Computed values

A Br-on-S substitution (BrS) (site 1 of 4) in WMo2SnS8 [P-6m2, #187] (1 in 24) was studied in rVV10, where its density of states N(E) averaged over approximately EF ± 0.4 eV equals 0.296 states/eV per atom.

IrAl2 [P-62m] was studied in r2SCAN+SOC, where its theoretical band gap Eg equals 0.00 eV.

Within HISS+SOC, the (11-20) surface plane of MgCdSeTe [R3m, #160] (4.4 Å film) (remark: doubtful: it includes the strain energy of another functional's geometry) is found to have a surface energy σ of 0.29 J/m2.

Within DFT-PBEsol, an As-on-C substitution (AsC) in RbC2O2 [P-1, #2] (1 in 12) (remark: doubtful: it relaxed to a cell whose proportions differ from the given one's by over 8%) is found to have a ΔE_sub of 1.89 eV.

Within r2SCAN+SOC, a W-on-Nb substitution (WNb) (next to 3 C and 3 N) in TaNb2CN2 [P-6m2, #187] (1 in 16) (remark: doubtful: it includes the strain energy of another functional's geometry) is found to have a ΔE_sub of 1.55 eV.

A neutral In vacancy defect (VIn) (site 2 of 3) in Sc2In3Ga3N8 [Cm, #8] (32-atom cell) was studied in DFT (r2SCAN), where its mean outward relaxation of the nearest neighbours around the defect equals 0.155 Å and its displacement d_max of the most displaced host atom equals 0.205 Å.

The (010) surface plane of RhCu5Al6 [Cmmm, #65] (6.3 Å film) was studied in DFT-PBEsol (remark: doubtful), where its E_vac − EF equals 4.65 eV.

Within DFT (r2SCAN), the (001) surface plane of orthorhombic CsMnO4 [Pnma, #62] (4.0 Å film) is found to have a surface energy σ of 0.12 J/m2.

Within optB88-vdW, the neutral Hf self-interstitial (Hf_{i}) in Hf3Si2 [P4/mbm, #127] (30-atom cell) is found to have a density of states N(E) averaged over approximately EF ± 0.4 eV of 0.499 states/eV per atom.

Within r2SCAN0, Li6SnSi2F18 [P3, #143] (remark: doubtful: it includes the strain energy of another functional's geometry) is found to have a ΔH_mix relative to Li2SnF6 (P321) and Li2SiF6 (P321) of 3.805 meV/atom.

The (110) surface plane of Ta2MnFe [Fm-3m, #225] (4.3 Å film) was studied in DFT-PBEsol, where its E_vac − EF equals 4.50 eV.

Within DFT (r2SCAN), La2W3O12 [C2/c] is found to have a formation enthalpy of -2.87 eV/atom. Experiment gives La2W3O12 (C2/c) a formation enthalpy of -4540 kJ/mol.

TaNiB [Cmcm] was studied in HSE12s, where its theoretical band gap Eg equals 0.00 eV.

Within DFT-PBEsol, a neutral Co vacancy (next to 4 Al, 4 Co, 3 Ni and 1 Pt) in Co6PtNi2Al3 [C2/m] (24-atom cell) is found to have a density of states N(E) averaged over approximately EF ± 0.4 eV of 1.089 states/eV per atom, a spin polarization P close to the Fermi level of -52.42 %, a net spin magnetisation per cell of 15.38 μB and a max. atomic spin moment ms of 1.358 μB.

A neutral Rh vacancy defect (VRh) (5-fold site) in BaRh6Ge4 [P-6m2, #187] (33-atom cell) was studied in hybrid DFT (HSE06), where its density of states N(E) averaged over approximately EF ± 0.4 eV equals 0.282 states/eV per atom.

Within PET-OMat-S (machine-learned potential), a neutral Ga vacancy defect (VGa) (site 3 of 3) in MnCo3Ga2 [P-3m1, #164] (36-atom cell, from the pure elements) is found to have a formation energy E_f of 2.90 eV.

Within hybrid DFT (HSE06), Y2Rh2Zn [Immm, #71] is found to have a density of states N(E) averaged over approximately EF ± 0.4 eV of 0.396 states/eV per atom, a modulus of rigidity (Hill average) of 35.30 GPa, a modulus of elasticity (Hill average) of 95.65 GPa and a ν (Hill average) of 0.355.

Within DFT (r2SCAN), the (10-10) surface of Sc2C [P-3m1] (5.7 Å film) is found to have an E_vac − EF of 2.79 eV.

BaPbRhGe2 [Fmm2, #42] was studied in DFT-PBEsol, where its elastic Debye temperature θD equals 239.5 K.

Within hybrid DFT (HSE06), a Li-on-Mg substitution (LiMg) (13-fold site) in Mg3Sc4Cu [P4/mmm, #123] (1 in 12) (remark: doubtful: it includes the strain energy of another functional's geometry) is found to have a ΔE_sub of 0.55 eV.

The (10-10) surface plane of ScNi2Sb [P63/mmc, #194] (7.2 Å film) was studied in DFT-PBEsol, where its surface energy σ equals 1.91 J/m2.

Within r2SCAN-L, ScVO3 [R3c, #161] is found to have a density of states N(E) averaged over approximately EF ± 0.4 eV of 0.388 states/eV per atom, a spin polarization P close to the Fermi level of 99.94 % and a max. atomic spin moment ms of 1.808 μB.

Within DFT-PBEsol, the (100) surface of BaDy2NiO5 [Immm] (7.5 Å film) is found to have an E_vac − EF of 3.00 eV.

Within SOGGA, the (100) surface plane of SrMg2PtIn [I4mm, #107] (6.6 Å film) is found to have a density of states N(E) averaged over approximately EF ± 0.2 eV of 0.592 states/eV per atom.